Calculated properties

Rb2HgSnTe4 (I-42m) was studied in PET-OMAD-S (machine-learned potential), where its formation energy equals -0.6 eV per atom.